Calculated properties

1. ordered In<sub>0.25</sub>Ga<sub>0.75</sub>N (No. 115), uniaxial ε_[100] = +2.25%, ε<sub>⊥</sub> = 0: GFN1-xTB (tight binding) energy relative to the unstrained cell 3.505 meV/atom, uniaxial stress, positive in tension 3.507 GPa